Simulation summary

Within RPBE-D3//r2SCAN+rVV10, SiMe3(NMe2) adsorbed on bare anatase TiO2(001) (coverage 0.78 per nm², intact) (remark: not checked against measurements; the clean slab may have lower forms; the real surface's reconstruction is left out) is found to have an adsorption energy, negative when adsorption is favourable of -1.84 eV.
An ordered monolayer of the carboxylic acid C9H18O2 (R-COOH → RCOO* + H*, R = octyl, H* on a surface anion) on bare α-Al2O3(1-102) was studied in optB88-vdW on rev-vdW-DF2 geometries (remark: this kind of calculation missed its lab check), where its surface coverage giving the lowest energy per molecule, out of 2.74 and 4.11 equals 4.11 molecules/nm².
Within RPBE on r2SCAN geometries, vacancy-mediated Au diffusion in ZrB2 (P6/mmm) (Zr-site substitutional–vacancy pair, vacancy also on the Zr site) (remark: the same calculation in r2SCAN missed its lab check; may not be converged with the cell's size) is found to have an Ea for diffusion at constant cv of 4.07 eV.
A surface Zn atom (bonded to 2 F and O, and to Cl of the adsorbate; 1.2 Å below the adsorbate-free surface's top heavy atom) beside reacted SiMe3Cl (split into C3H9Si (on F) and Cl (on Zn)) on fluorinated ZnO(10-10) surface of wurtzite, 11.9 F per nm² (θ = 0.75 nm⁻²) was studied in r2SCAN on r2SCAN+rVV10 geometries (remark: the surface is metastable, as it has a lower form; other products may be lower), where its ground-state partial charge on Zn from Bader analysis equals 1.41 e and its Bader charge of Zn with the core hole (hole charge included) equals 2.00 e.
Within r2SCAN meta-GGA, La-site Co (Co_La) in hexagonal La2O3 (P-3m1) (spin-polarized, total moment 3 μB at charge state -1 and 2 μB at charge state -2, not the lowest-energy structure but a metastable one at charge state -2) (remark: it has rearranged away from the named sites; one vibration describes it poorly; such values missed their lab check) is found to have a HR factor, q = -1, starting at the q = -2 geometry of 37, a ħω_eff, charge state q = -1, along the -1/-2 configuration coordinate of 35 meV and a ħω_eff, charge state q = -2, along the -1/-2 configuration coordinate of 18 meV.
the gas-phase reaction LaCp2(SiMe3) → LaCp2 + SiMe3 was studied in a collision-limit estimate on PBE0-D3(BJ) (remark: not checked against measurements), where its log10 of the upper-bound first-order rate constant (s⁻¹) in the high-pressure limit at 200 °C equals -4.2, its log10 of the upper-bound first-order rate constant (s⁻¹) in the high-pressure limit at 300 °C equals 0.1 and its log10 of the upper-bound first-order rate constant (s⁻¹) in the high-pressure limit at 400 °C equals 3.1.
Within r2SCAN+rVV10, P at the coincidence interface of Mo(110) with two sheets of graphene (most stable site, one solute atom per 1.12 nm², matched at 16:22 surface cells, rotated by 6.2°, graphene strained by -0.1% and -2.6%) (remark: an idealized interface, with no sites tried inside the graphene) is found to have a d_min(P-Mo) at the P solute of 2.54 Å, a d_min(P-C) at the P solute of 3.33 Å, an atoms-in-molecules (AIM) charge of the P solute atom of -0.99 e, a Hirshfeld spin moment of the P solute of 0.00 μ_B and a volume of the Voronoi polyhedron around the P solute of 16.4 Å^3.
intergranular diffusion of F in fcc Ir along the (321)[-111] symmetric tilt CSL boundary (Σ7) was studied in DFT (PBEsol) (remark: the same calculation in r2SCAN missed its lab check), where its ΔE for moving the solute from its most stable bulk Ir site to the segregation site (negative = downhill) equals -1.64 eV.
Within r2SCAN meta-GGA, ZrO2:(Sr,W) in the polar Pca2₁ phase, on 3.12% and 3.12% of cation sites respectively (fully relaxed at zero stress, one Zr30SrWO64 special quasirandom structure, uniform switching path that exchanges the polar and spacer layers) (remark: the same calculation in r2SCAN+rVV10 missed its lab check; real films switch at far lower fields) is found to have an intrinsic coercive field from the maximum slope of the switching path, forward of 6.8 MV/cm and an Ec (intrinsic, max. path slope, backward) of 6.4 MV/cm.
Within PBE0-D3(BJ)//ωB97X-D3(BJ), gaseous CrO2(OH)(OtBu) (name: (tert-butoxo)(hydroxo)dioxochromium) (remark: not checked against measurements; the double hybrid and the other functionals disagree; the ion is at best metastable) is found to have an adiabatic ionization energy of 9.61 eV.
Within r2SCAN meta-GGA, O-site C (C_O) in monoclinic ZrO2 (P21/c) (3-fold Zr-coordinated O site, mean distance 2.09 Å, total magnetic moment 1 μB for q = +5 and 0 μB for q = +4, metastable configuration for q = +4) (remark: it has rearranged away from the named sites; one charge is never the lowest (negative U); this method missed its lab check) is found to have a transition level (5+/4+) above Ev of 1.86 eV and a transition level (5+/4+) below Ec of 2.29 eV.
An O atom (bonded to 2 In and 1 Ga; 1.71 Å from the defect) at an O vacancy (charge +2; the missing O was bonded to 2 In and 2 Ga; nearest metals Ga at 2.1 Å, In at 2.3 Å, Ga at 2.4 Å, In at 2.7 Å and Ga at 3.3 Å) in amorphous multicomponent oxide with In, Ga and Zn cations in a mole ratio of 2:3:1 was studied in LAK on r2SCAN geometries (remark: such values missed their lab check; a learned potential made the glass), where its ¹⁷O quadrupole coupling constant (C_Q) equals 3.87 MHz.